| Formula | Case | Method | Remark | Result |
|---|---|---|---|---|
| amorphous phase of In-Ga-Zn-O with 2:1:2 cation stoichiometry | O atom (neighbours Zn at 2.09 Å (which has 4 O), In at 2.22 Å (5 O), In at 2.23 Å (5 O), In at 2.34 Å (7 O)), pristine, quenched model 5, 1 eV broadening, energies calibrated against the measured ZnO peak | LAK with a full core hole on r2SCAN geometries | not checked against measurements; a learned potential made the glass | X-ray absorption cross-section σ at O K-edge peak 1 of 4 1.23 Mb; σ_peak (O K-edge, 2nd of 4 peaks) 0.64 Mb; oxygen K-edge X-ray absorption cross section at peak 3 of 4 0.53 Mb; O K-edge NEXAFS peak height (absolute cross section, 4th of 4 peaks) 0.38 Mb |
| indium zinc oxide (amorphous, 1 In per 2 Zn) | O atom (neighbours Zn at 1.97 Å (which has 4 O), Zn at 2.03 Å (4 O), In at 2.11 Å (5 O), In at 2.31 Å (6 O); 2.23 Å from the defect) at an O vacancy (charge +2; the missing O was bonded to 2 In and 2 Zn; nearest metals Zn at 1.7 Å, In at 2.2 Å, In at 2.3 Å, Zn at 2.9 Å and Zn at 3.2 Å), spectrum broadened by 1 eV, photon energies calibrated using the experimental ZnO peak | r2SCAN with a full core hole | not checked against measurements; a learned potential made the glass | X-ray absorption cross-section σ at O K-edge peak 1 of 4 1.21 Mb; σ_peak (O K-edge, 2nd of 4 peaks) 0.62 Mb; oxygen K-edge X-ray absorption cross section at peak 3 of 4 0.44 Mb; O K-edge NEXAFS peak height (absolute cross section, 4th of 4 peaks) 0.38 Mb |
| amorphous phase of In-Ga-Zn-O with 10:1:1 cation stoichiometry | O atom (neighbours In at 2.11 Å (which has 5 O), In at 2.18 Å (5 O), In at 2.19 Å (5 O), In at 2.25 Å (6 O)), pristine, quenched model 7, 1 eV broadening, energies calibrated against the measured ZnO peak | r2SCAN with half a core hole | not checked against measurements; a learned potential made the glass | X-ray absorption cross-section σ at O K-edge peak 1 of 2 0.93 Mb; σ_peak (O K-edge, 2nd of 2 peaks) 1.00 Mb |
| indium gallium oxide (amorphous, 2 In per 1 Ga) | mean spectrum of 8 random O atoms, pristine, quenched model 2, 1 eV broadening, energies calibrated against the measured ZnO peak | LAK with a full core hole on r2SCAN geometries | not checked against measurements; a learned potential made the glass | X-ray absorption cross-section σ at O K-edge peak 1 of 2 0.95 Mb; σ_peak (O K-edge, 2nd of 2 peaks) 0.72 Mb |
| amorphous phase of In-Ga-Zn-O with 3:1:2 cation stoichiometry | O atom (neighbours Zn at 2.05 Å (which has 4 O), In at 2.08 Å (5 O), In at 2.13 Å (5 O), Zn at 2.21 Å (4 O); 2.48 Å from the defect) at an O vacancy (charge +2; the missing O was bonded to 2 In and 1 Zn; nearest metals Zn at 2.2 Å, In at 2.3 Å, In at 2.4 Å, Zn at 2.7 Å and In at 3.0 Å), spectrum broadened by 1 eV, photon energies calibrated using the experimental ZnO peak | r2SCAN with a full core hole | not checked against measurements; a learned potential made the glass; includes a lasting rearrangement of the glass | X-ray absorption cross-section σ at O K-edge peak 1 of 3 1.07 Mb; σ_peak (O K-edge, 2nd of 3 peaks) 0.73 Mb; oxygen K-edge X-ray absorption cross section at peak 3 of 3 0.71 Mb |
| a-InGaZnO₄ cooled at a rate of 3 × 10¹² K/s | O atom (neighbours Zn at 2.02 Å (which has 4 O), In at 2.07 Å (6 O), Zn at 2.10 Å (5 O), In at 2.12 Å (5 O)), pristine, quenched model 6, 1 eV broadening, energies calibrated against the measured ZnO peak | LAK with a full core hole on r2SCAN geometries | not checked against measurements; a learned potential made the glass | X-ray absorption cross-section σ at O K-edge peak 1 of 3 0.81 Mb; σ_peak (O K-edge, 2nd of 3 peaks) 0.54 Mb; oxygen K-edge X-ray absorption cross section at peak 3 of 3 0.79 Mb |
| amorphous phase of In-Ga-Zn-O with 2:3:1 cation stoichiometry | O atom (neighbours Ga at 1.94 Å (which has 5 O), Ga at 2.06 Å (5 O), In at 2.23 Å (5 O), In at 2.37 Å (6 O)), pristine, quenched model 8, 1 eV broadening, energies calibrated against the measured ZnO peak | r2SCAN with a full core hole | not checked against measurements; a learned potential made the glass | X-ray absorption cross-section σ at O K-edge peak 1 of 4 1.42 Mb; σ_peak (O K-edge, 2nd of 4 peaks) 0.71 Mb; oxygen K-edge X-ray absorption cross section at peak 3 of 4 0.68 Mb; O K-edge NEXAFS peak height (absolute cross section, 4th of 4 peaks) 0.38 Mb |
| indium zinc oxide (amorphous, 5 In per 1 Zn) | O atom (neighbours In at 2.12 Å (which has 5 O), In at 2.17 Å (5 O), In at 2.22 Å (6 O)), pristine, quenched model 6, 1 eV broadening, energies calibrated against the measured ZnO peak | LAK with a full core hole on r2SCAN geometries | not checked against measurements; a learned potential made the glass | X-ray absorption cross-section σ at O K-edge peak 1 of 2 1.19 Mb; σ_peak (O K-edge, 2nd of 2 peaks) 0.68 Mb |
| amorphous Ga-Zn oxide (Ga:Zn = 2:1) | O atom (of a hydroxyl; neighbours Ga at 1.94 Å (which has 4 O), Zn at 2.11 Å (4 O), Zn at 2.14 Å (4 O); H at 0.974 Å; 0.97 Å from the defect) at interstitial H (charge +1; as a hydroxyl; nearest metals Ga at 2.4 Å, Zn at 2.5 Å, Zn at 2.6 Å, Ga at 2.8 Å and Ga at 3.1 Å), 1 eV broadening, energy scale calibrated to ZnO's measured peak | LAK with a full core hole on r2SCAN geometries | not checked against measurements; a learned potential made the glass | peak photoabsorption cross section in the single-peaked O K-edge spectrum 1.72 Mb |
| amorphous phase of In-Ga-Zn-O with 4:1:1 cation stoichiometry | O atom (neighbours In at 2.23 Å (which has 6 O), In at 2.23 Å (6 O), In at 2.23 Å (6 O)), pristine, quenched model 7, 1 eV broadening, energies calibrated against the measured ZnO peak | r2SCAN with half a core hole | not checked against measurements; a learned potential made the glass | X-ray absorption cross-section σ at O K-edge peak 1 of 3 1.08 Mb; σ_peak (O K-edge, 2nd of 3 peaks) 0.94 Mb; oxygen K-edge X-ray absorption cross section at peak 3 of 3 0.85 Mb |
| amorphous phase of In-Ga-Zn-O with 1:4:1 cation stoichiometry | O atom (neighbours Ga at 1.82 Å (which has 4 O), Ga at 1.85 Å (4 O), Zn at 2.02 Å (5 O)), pristine, quenched model 6, 1 eV broadening, energies calibrated against the measured ZnO peak | r2SCAN with half a core hole | not checked against measurements; a learned potential made the glass | X-ray absorption cross-section σ at O K-edge peak 1 of 2 0.85 Mb; σ_peak (O K-edge, 2nd of 2 peaks) 1.16 Mb |
| amorphous In-Ga-Zn oxide (In:Ga:Zn = 1:1:2) | O atom (neighbours Zn at 1.89 Å (which has 4 O), Ga at 1.92 Å (4 O), Ga at 1.95 Å (4 O), Zn at 2.09 Å (4 O)), defect-free, quenched sample 6, 1 eV broadening, energy scale calibrated to ZnO's measured peak | r2SCAN with a full core hole | not checked against measurements; a learned potential made the glass | X-ray absorption cross-section σ at O K-edge peak 1 of 2 1.25 Mb; σ_peak (O K-edge, 2nd of 2 peaks) 0.99 Mb |
| gallium zinc oxide (amorphous, 1 Ga per 5 Zn) | O atom (neighbours Zn at 1.91 Å (which has 4 O), Zn at 1.95 Å (4 O), Zn at 2.00 Å (4 O), Ga at 2.08 Å (5 O)), pristine, quenched model 1, 1 eV broadening, energies calibrated against the measured ZnO peak | r2SCAN with half a core hole | not checked against measurements; a learned potential made the glass | X-ray absorption cross-section σ at O K-edge peak 1 of 2 1.04 Mb; σ_peak (O K-edge, 2nd of 2 peaks) 1.09 Mb |
| amorphous phase of In-Ga-Zn-O with 2:1:3 cation stoichiometry | O atom (neighbours Ga at 1.85 Å (which has 4 O), Zn at 1.99 Å (4 O), Zn at 2.05 Å (4 O), Zn at 2.06 Å (4 O)), pristine, quenched model 3, 1 eV broadening, energies calibrated against the measured ZnO peak | r2SCAN with half a core hole | not checked against measurements; a learned potential made the glass | X-ray absorption cross-section σ at O K-edge peak 1 of 3 1.37 Mb; σ_peak (O K-edge, 2nd of 3 peaks) 1.48 Mb; oxygen K-edge X-ray absorption cross section at peak 3 of 3 0.38 Mb |
| amorphous phase of In-Ga-Zn-O with 2:1:1 cation stoichiometry | O atom (neighbours Ga at 1.80 Å (which has 4 O), In at 2.09 Å (6 O), In at 2.19 Å (5 O)), pristine, quenched model 7, 1 eV broadening, energies calibrated against the measured ZnO peak | r2SCAN with half a core hole | not checked against measurements; a learned potential made the glass | X-ray absorption cross-section σ at O K-edge peak 1 of 3 1.12 Mb; σ_peak (O K-edge, 2nd of 3 peaks) 0.81 Mb; oxygen K-edge X-ray absorption cross section at peak 3 of 3 0.84 Mb |
| indium gallium oxide (amorphous, 1 In per 2 Ga) | O atom (neighbours Ga at 1.86 Å (which has 4 O), Ga at 1.95 Å (5 O), In at 2.13 Å (6 O)), pristine, quenched model 3, 1 eV broadening, energies calibrated against the measured ZnO peak | r2SCAN with a full core hole | not checked against measurements; a learned potential made the glass | X-ray absorption cross-section σ at O K-edge peak 1 of 5 1.09 Mb; σ_peak (O K-edge, 2nd of 5 peaks) 0.62 Mb; oxygen K-edge X-ray absorption cross section at peak 3 of 5 0.84 Mb; O K-edge NEXAFS peak height (absolute cross section, 4th of 5 peaks) 0.45 Mb; O K-edge NEXAFS peak height (absolute cross section, 5th of 5 peaks) 0.47 Mb |
| amorphous phase of In-Ga-Zn-O with 5:1:3 cation stoichiometry | O atom (neighbours Ga at 1.83 Å (which has 4 O), In at 2.07 Å (5 O), In at 2.18 Å (6 O)), pristine, quenched model 5, 1 eV broadening, energies calibrated against the measured ZnO peak | r2SCAN with half a core hole | not checked against measurements; a learned potential made the glass | X-ray absorption cross-section σ at O K-edge peak 1 of 2 1.06 Mb; σ_peak (O K-edge, 2nd of 2 peaks) 1.26 Mb |
| amorphous phase of In-Ga-Zn-O with 3:2:1 cation stoichiometry | O atom (neighbours Ga at 1.83 Å (which has 4 O), Zn at 1.86 Å (4 O), In at 2.17 Å (6 O); 2.95 Å from the defect) at an O vacancy (charge 0; the missing O was bonded to 2 In and 1 Zn; nearest metals In at 1.6 Å, In at 2.3 Å, Ga at 2.8 Å, Zn at 2.9 Å and Ga at 3.4 Å), spectrum broadened by 1 eV, photon energies calibrated using the experimental ZnO peak | r2SCAN with half a core hole | not checked against measurements; a learned potential made the glass | X-ray absorption cross-section σ at O K-edge peak 1 of 3 0.98 Mb; σ_peak (O K-edge, 2nd of 3 peaks) 1.20 Mb; oxygen K-edge X-ray absorption cross section at peak 3 of 3 0.44 Mb |
| gallium zinc oxide (amorphous, 5 Ga per 1 Zn) | O atom (of a hydroxyl; neighbours Ga at 1.84 Å (which has 4 O), Zn at 2.08 Å (4 O); H at 0.981 Å; 0.98 Å from the defect) at interstitial H (charge +1; as a hydroxyl; nearest metals Ga at 2.4 Å, Zn at 2.5 Å, Ga at 3.0 Å, Ga at 3.1 Å and Ga at 3.2 Å), spectrum broadened by 1 eV, photon energies calibrated using the experimental ZnO peak | LAK with a full core hole on r2SCAN geometries | not checked against measurements; a learned potential made the glass | X-ray absorption cross-section σ at O K-edge peak 1 of 2 1.45 Mb; σ_peak (O K-edge, 2nd of 2 peaks) 0.55 Mb |
| amorphous Ga-Zn oxide (Ga:Zn = 1:1) | O atom (neighbours Ga at 1.83 Å (which has 4 O), Zn at 1.94 Å (4 O), Zn at 2.02 Å (4 O); 3.4 Å from the defect) at an O vacancy (charge 0; the missing O was bonded to 1 Ga and 3 Zn; nearest metals Ga at 1.6 Å, Zn at 1.8 Å, Zn at 2.5 Å, Zn at 2.7 Å and Ga at 3.6 Å), 1 eV broadening, energy scale calibrated to ZnO's measured peak | LAK with a full core hole on r2SCAN geometries | not checked against measurements; a learned potential made the glass | X-ray absorption cross-section σ at O K-edge peak 1 of 3 0.89 Mb; σ_peak (O K-edge, 2nd of 3 peaks) 0.83 Mb; oxygen K-edge X-ray absorption cross section at peak 3 of 3 0.64 Mb |
| amorphous phase of In-Ga-Zn-O with 4:2:3 cation stoichiometry | O atom (neighbours Ga at 1.92 Å (which has 4 O), In at 2.03 Å (4 O), In at 2.11 Å (5 O), Zn at 2.38 Å (5 O)), pristine, quenched model 6, 1 eV broadening, energies calibrated against the measured ZnO peak | r2SCAN with half a core hole | not checked against measurements; a learned potential made the glass | peak photoabsorption cross section in the single-peaked O K-edge spectrum 1.10 Mb |
| gallium zinc oxide (amorphous, 1 Ga per 2 Zn) | O atom (neighbours Zn at 1.93 Å (which has 4 O), Zn at 2.02 Å (4 O), Zn at 2.04 Å (4 O), Ga at 2.11 Å (5 O)), defect-free cell from quench 7, reconstructed into a lower-energy geometry, 1 eV spectral smearing, energy scale anchored to the experimental peak of ZnO | r2SCAN with half a core hole | not checked against measurements; a learned potential made the glass | X-ray absorption cross-section σ at O K-edge peak 1 of 4 0.79 Mb; σ_peak (O K-edge, 2nd of 4 peaks) 0.96 Mb; oxygen K-edge X-ray absorption cross section at peak 3 of 4 0.97 Mb; O K-edge NEXAFS peak height (absolute cross section, 4th of 4 peaks) 0.74 Mb |
| amorphous Ga2O3 | O atom (of a hydroxyl; neighbours Ga at 1.96 Å (which has 5 O), Ga at 2.05 Å (6 O), Ga at 2.14 Å (5 O); H at 0.992 Å; 0.99 Å from the defect) at interstitial H (charge +1; as a hydroxyl; nearest metals Ga at 2.4 Å, Ga at 2.4 Å, Ga at 2.5 Å, Ga at 2.5 Å and Ga at 2.6 Å), 1 eV broadening, energy scale calibrated to ZnO's measured peak | r2SCAN with half a core hole | not checked against measurements; a learned potential made the glass | X-ray absorption cross-section σ at O K-edge peak 1 of 3 0.81 Mb; σ_peak (O K-edge, 2nd of 3 peaks) 1.60 Mb; oxygen K-edge X-ray absorption cross section at peak 3 of 3 0.77 Mb |
| amorphous phase of In-Ga-Zn-O with 5:1:6 cation stoichiometry | mean spectrum of 8 random O atoms, pristine, quenched model 7, 1 eV broadening, energies calibrated against the measured ZnO peak | r2SCAN with a full core hole | not checked against measurements; a learned potential made the glass | X-ray absorption cross-section σ at O K-edge peak 1 of 2 0.97 Mb; σ_peak (O K-edge, 2nd of 2 peaks) 0.78 Mb |